{"formula": "Hf4NiSi", "sg": "P4/mcc", "case": "(101)-oriented surface, film thickness 6.0 Å", "xc": "HSE06", "calculated band gap [eV]": 0.0}
{"formula": "SrTe", "sg": "P63/mmc", "case": "(11-20)-oriented surface, film thickness 11.5 Å", "xc": "HSE06", "E_surf [J/m^2]": 0.6}
{"formula": "SrAgO2", "sg": "P4/mmm", "xc": "PBEsol", "remark": "doubtful: it relaxed to a cell whose proportions differ from the given one's by over 8%", "bulk modulus K [GPa]": 106}
{"formula": "Mo2GaC MAX phase", "case": "Cl atom occupying a C lattice site (ClC), substituted fraction x = 1/8", "xc": "r²SCAN", "cell length a [Å]": 3.086, "c [Å]": 13.25, "doped-site bond distance d_avg, averaged over the 6 nearest neighbours [Å]": 2.505, "relative change in volume per atom [%]": 3.225}
{"formula": "BaCu2In", "sg": "R-3m", "xc": "HISS+SOC", "mean density of states in a window of roughly ±0.2 eV centred on E_F [states/eV per atom]": 0.483, "mean carrier speed at the Fermi energy [10⁵ m/s]": 6.180}
{"formula": "ordered RuGe0.5Si0.5", "sg": "Fm-3m", "case": "(110)-oriented surface, film thickness 6.3 Å", "xc": "r²SCAN", "mean density of states in a window of roughly ±0.2 eV centred on E_F [states/eV per atom]": 0.514}
{"formula": "Rh3In3Ga", "sg": "R-3m", "xc": "WC", "mean density of states in a window of roughly ±0.4 eV centred on E_F [states/eV per atom]": 0.511}
{"formula": "Fe4Co3", "sg": "R-3m", "case": "(0001)-oriented surface, film thickness 17.0 Å", "xc": "v2-sregTM", "E_vac − E_F [eV]": 4.1}